DFT results

| Crystal | Theory | Remark | Result |
|---|---|---|---|
| amorphous Si–Al–B–O (17.9 at.% Si, 10.6 at.% Al, 8 at.% B and 63.6 at.% O) | r²SCAN | a learned potential made the glass | dielectric constant κ (static) 4.41 |
| amorphous In46Ge23Sn17Zn14 oxide | r²SCAN+rVV10 | a learned potential made the glass | mass density (ρ) 6.155 g/cm³; Young's modulus E 101 GPa; ⟨CN_cation⟩ 5.30; average bond length 2.051 Å; E_form -1.75 eV per atom |
| amorphous Zn–In–O (30.4 at.% Zn, 15.7 at.% In and 53.9 at.% O) | r²SCAN+rVV10 | a learned potential made the glass | mass density (ρ) 6.092 g/cm³; Young's modulus E 94.6 GPa; ⟨CN_cation⟩ 4.61; average bond length 2.053 Å; E_form -1.62 eV per atom |
| amorphous Al–Bi–O (24 at.% Al, 16 at.% Bi and 60 at.% O) | r²SCAN with HSE06's shift | a learned potential made the glass | calculated Tauc bandgap Eg 3.78 eV; n (λ = 633 nm) 2.068 |
| amorphous GeSiSbTe (atomic ratio Ge:Si:Sb:Te = 5:13:11:71) | HSE06 | a learned potential made the glass | calculated band gap Eg excluding band-tail states 1.43 eV |
| amorphous Hf–La–O (30.2 at.% Hf, 3.7 at.% La and 66 at.% O) | r²SCAN | a learned potential made the glass | dielectric constant κ (static) 19.8 |
| amorphous GaGeSbTe (atomic ratio Ga:Ge:Sb:Te = 7:22:22:49) | r²SCAN+rVV10 | a learned potential made the glass | mass density (ρ) 5.671 g/cm³; Young's modulus E 27.9 GPa; average coordination number Z 2.97; average bond length 2.762 Å; E_form -0.0106 eV per atom |
| amorphous Al–Si–O (25.1 at.% Al, 12.4 at.% Si and 62.5 at.% O) | HSE06 | a learned potential made the glass | calculated E_gap (incl. tail states) 5.64 eV |
| amorphous GeAsSeS (atomic ratio Ge:As:Se:S = 24:30:20:26) | r²SCAN | a learned potential made the glass | dielectric constant κ (static) 11.5 |
| amorphous Hf–Al–O–N (24.3 at.% Hf, 13.7 at.% Al, 47.7 at.% O and 14.3 at.% N) | r²SCAN | a learned potential made the glass | dielectric constant κ (static) 16.7 |
| amorphous Si–Mg–La–Al–O–N (24.1 at.% Si, 6.6 at.% Mg, 4.3 at.% La, 3.9 at.% Al, 48.8 at.% O and 12.2 at.% N) | r²SCAN+rVV10 | a learned potential made the glass | mass density (ρ) 3.200 g/cm³; Young's modulus E 103 GPa; ⟨CN_cation⟩ 4.46; average bond length 1.895 Å; E_form -2.68 eV per atom |
| amorphous Si49Se51 | r²SCAN with HSE06's shift | a learned potential made the glass; this method failed a lab check: Tauc gap, between like materials | calculated Tauc bandgap Eg 2.01 eV |
| amorphous Hf–Te–O (4.3 at.% Hf, 29 at.% Te and 66.7 at.% O) | r²SCAN | a learned potential made the glass | dielectric constant κ (static) 21.1 |
| amorphous Hf–Al–Si–Y–O (11.2 at.% Hf, 10.9 at.% Al, 7.6 at.% Si, 6.5 at.% Y and 63.8 at.% O) | r²SCAN | a learned potential made the glass | dielectric constant κ (static) 12.1 |
| amorphous Ta–Zr–Hf–O (12.5 at.% Ta, 11.2 at.% Zr, 7.5 at.% Hf and 68.8 at.% O) | r²SCAN | a learned potential made the glass | dielectric constant κ (static) 20.3 |
| amorphous Si63B19P10La8 oxide | r²SCAN with HSE06's shift | a learned potential made the glass | n (λ = 633 nm) 1.513 |
| amorphous Hf31Zr24Mg23Al22 oxide | r²SCAN with HSE06's shift | a learned potential made the glass | calculated Tauc bandgap Eg 5.49 eV; n (λ = 633 nm) 1.962 |
| amorphous Zn–In–Ga–O (19.3 at.% Zn, 13.2 at.% In, 11.4 at.% Ga and 56.1 at.% O) | r²SCAN | a learned potential made the glass | dielectric constant κ (static) 13.9 |
| amorphous Si–La–B–O–N (27.2 at.% Si, 10.4 at.% La, 2.4 at.% B, 33 at.% O and 27 at.% N) | r²SCAN with HSE06's shift | a learned potential made the glass | n (λ = 633 nm) 1.900 |
| amorphous GeSbSe (atomic ratio Ge:Sb:Se = 12:12:76) | r²SCAN | a learned potential made the glass | dielectric constant κ (static) 12.0 |
| amorphous Hf–Zr–Al–Ta–O (10.4 at.% Hf, 10.4 at.% Zr, 7 at.% Al, 5.7 at.% Ta and 66.4 at.% O) | r²SCAN | a learned potential made the glass | dielectric constant κ (static) 18.4 |
| amorphous Ti–Ta–Ge–O (25.2 at.% Ti, 3.9 at.% Ta, 3.6 at.% Ge and 67.3 at.% O) | r²SCAN with HSE06's shift | a learned potential made the glass | calculated Tauc bandgap Eg 4.11 eV; n (λ = 633 nm) 2.305 |
| amorphous Si–Ta–O (24 at.% Si, 8 at.% Ta and 68 at.% O) | r²SCAN | a learned potential made the glass | E_form -2.931 eV per atom |
| amorphous Si70Sr24Al6 oxynitride with 68% N | r²SCAN+rVV10 | a learned potential made the glass | mass density (ρ) 3.318 g/cm³; Young's modulus E 131 GPa; ⟨CN_cation⟩ 4.68; average bond length 2.070 Å; E_form -1.78 eV per atom |
| amorphous Sn75Si25 oxide | r²SCAN | a learned potential made the glass | dielectric constant κ (static) 12.6 |
| CuNiZrB glass (atomic ratio Cu:Ni:Zr:B = 43:16:11:30) | r²SCAN | a learned potential made the glass | mass density (ρ) 7.583 g/cm³; average coordination number Z 11.4; average bond length 2.462 Å; E_form -0.101 eV per atom |
| amorphous Al–Ge–O (18.2 at.% Al, 18.2 at.% Ge and 63.6 at.% O) | r²SCAN | a learned potential made the glass | dielectric constant κ (static) 8.03 |
| amorphous Hf–La–Ti–Al–O (14.2 at.% Hf, 8.8 at.% La, 8.8 at.% Ti, 3.5 at.% Al and 64.6 at.% O) | r²SCAN with HSE06's shift | a learned potential made the glass | calculated Tauc bandgap Eg 4.52 eV; n (λ = 633 nm) 2.090 |
| amorphous In–Ga–Zn–O (31 at.% In, 5.7 at.% Ga, 4.1 at.% Zn and 59.2 at.% O) | r²SCAN with HSE06's shift | a learned potential made the glass | n (λ = 633 nm) 2.119 |
| amorphous SiN₀.₅₈₇ (ρ = 2.482 g/cm³) | r²SCAN+rVV10 | a learned potential made the glass | Young's modulus E 157 GPa; average coordination number Z 3.59; average bond length 1.998 Å; E_form -0.540 eV per atom; hydrostatic pressure P -4.0 GPa |
| amorphous Al–Zr–O (19 at.% Al, 17.5 at.% Zr and 63.5 at.% O) | r²SCAN | a learned potential made the glass | dielectric constant κ (static) 16.5 |
| amorphous Si–B–Ge–O (25 at.% Si, 8 at.% B, 1.7 at.% Ge and 65.3 at.% O) | r²SCAN with HSE06's shift | a learned potential made the glass | calculated Tauc bandgap Eg 7.05 eV; n (λ = 633 nm) 1.483 |